Calculated properties

DFT-r2SCAN gives an In atom (bonded to 5 O; 2.08 Å from the defect) at an O vacancy (charge +2; the missing O was bonded to 2 In and 1 Zn; nearest metals Zn at 2.0 Å, In at 2.1 Å, In at 2.3 Å, Zn at 2.7 Å and Zn at 3.1 Å) in glassy InGaZnO4 (remark: not checked against measurements; a learned potential made the glass; without the cell's charged background, about 0.2 eV higher per unit of positive charge; with the core hole its sign may differ) an initial-state chemical shift of the In 1s binding energy from its mean in the defect-free film of 0.65 eV and an initial-state contribution to the In 1s binding energy shift, referenced to the same atom with no defect present of 0.35 eV.